First-principles data

* La2PtAgZn (space group P21/m): r2SCAN plasma frequency 2.68 eV, r.m.s. Fermi speed 3.09 ×10⁵ m/s, figure of merit ρ0λ 22.8 ×10⁻¹⁶ Ω m², minimum plasma energy ħω_p 2.07 eV, max. plasma freq. 3.28 eV, resistivity × MFP along the best axis 16.2 ×10⁻¹⁶ Ω m²
* MoNiIr2 (space group No. 139): r2SCAN plasma frequency 5.39 eV, r.m.s. Fermi speed 4.15 ×10⁵ m/s, figure of merit ρ0λ 7.96 ×10⁻¹⁶ Ω m², minimum plasma energy ħω_p 5.37 eV, max. plasma freq. 5.39 eV, resistivity × MFP along the best axis 7.32 ×10⁻¹⁶ Ω m²
* Cu7AlSe8 (space group No. 5): r2SCAN plasma frequency 2.89 eV, r.m.s. Fermi speed 3.06 ×10⁵ m/s, figure of merit ρ0λ 20.6 ×10⁻¹⁶ Ω m², minimum plasma energy ħω_p 2.57 eV, max. plasma freq. 3.24 eV, resistivity × MFP along the best axis 18.5 ×10⁻¹⁶ Ω m²
* Sc3ZrN4 (space group No. 65): r2SCAN plasma frequency 5.07 eV, r.m.s. Fermi speed 8.62 ×10⁵ m/s, figure of merit ρ0λ 16.7 ×10⁻¹⁶ Ω m², minimum plasma energy ħω_p 4.92 eV, max. plasma freq. 5.15 eV, resistivity × MFP along the best axis 16.2 ×10⁻¹⁶ Ω m²